At the PET-OMat-S (machine-learned potential) level, Ca6ZnAl (I4/mmm, no. 139) shows a B_0 of 22 GPa. At the DFT (PBEsol) level, Ti2CrMnO8 (Cm, no. 8) shows a ΔH_f of -2.43 eV per atom. At the hybrid DFT (HSE06) level, the (110) facet of Y4Ag3Zn (P4/mmm, no. 123) (12.6 Å film) shows an E_vac − E_F of 3.35 eV. At the DFT (r2SCAN) level, the (10-10) surface of Ca3PtGa3Sn2 (P-62m) (18.7 Å film) shows a density of states within about 0.2 eV of the Fermi energy of 0.443 states/eV per atom.